When Pb2CuO2Br [R-3m] is calculated with MACE-MPA-0 (machine-learned potential), the lowest q = 0 optical phonon frequency ν_opt (minus sign if imaginary) is 27.68 cm^-1. We ran PW91 on rutile SnO2 and found that its calculated bandgap is 0.7 eV. When SnO2 (P42/mnm) is measured, the band gap is 3.6 eV (rutile, single crystal). When GeO2 [Fm-3m] is calculated with WC, the E_form is -1.1 eV/atom. In experiments on GeO2 (amorphous), the formation enthalpy is -539.39 kJ/mol (298 K). We ran DFT (PBEsol) on a sheet of SnMoS4 and found that its E_form is -0.4 eV/atom.